Calculated properties

Ge1 Hg1 O3 [R-3] by HSE06+D3 -> theoretical band gap 1.7 eV
Nb2 Si1 Te4 [P-1], temperature: 300 by Boltzmann equation in PET-OMAD, on a structure that the potential relaxed and DFT didn't -> average lattice thermal conductivity at 300 K from the Boltzmann transport equation with a machine-learned potential 9.87 W/m·K, highest principal lattice thermal conductivity at 300 K from the Peierls–Boltzmann equation with a machine-learned force field 14.32 W/m·K, LTC in the most thermally resistive direction at 300 K from the phonon Boltzmann equation with MLIP force constants 1.56 W/m·K, anisotropy factor κ_lat(max)/κ_lat(min) at T = 300 K from the BTE with MLIP force constants 9.16, orientation-averaged phonon thermal conductivity at 300 K excluding phonon-isotope scattering (BTE with MLIP force constants) 10.05 W/m·K, mean ratio of phonon linewidth to phonon frequency at 300 K from the Boltzmann equation with MLIP force constants 1.03 %
yttrium ruthenium germanide YRu2Ge2 [I4/mmm] by r2SCAN meta-GGA -> rigidity modulus 67 GPa, E-modulus 175 GPa
yttrium iridium boride YIr3B [Pm-3m], (111) surface by r2SCAN+rVV10 -> surface energy per unit area 2.4 J m⁻²